| compound | case | theory | remark | ⁶⁷Zn C_Q [MHz] |
|---|---|---|---|---|
| a-In–Ga–Zn–O with cation ratio In:Ga:Zn = 1:4:1 | Zn atom (bonded to 4 O; 3.65 Å from the defect) at an O vacancy with one H 3.1 Å away (charge -1; as H on metal; the missing O was bonded to 3 Ga; the metals nearest to the vacant site are Ga at 1.6 Å, Ga at 2.3 Å, Ga at 2.6 Å, Ga at 3.0 Å and Zn at 3.2 Å) | HSE06 on r2SCAN geometries | such values missed their lab check; a learned potential made the glass; it may ionize in a larger cell; metals trap two of the electrons, and in HSE06 such forms are almost never as stable as charge +1; includes a lasting rearrangement of the glass | -11.2 |
| a-In–Ga–Zn–O with cation ratio In:Ga:Zn = 2:1:3 | Zn atom (bonded to 3 O at 1.86 to 2.01 Å), defect-free, quenched sample 3 | HSE06 on r2SCAN geometries | such values missed their lab check; a learned potential made the glass | 47.0 |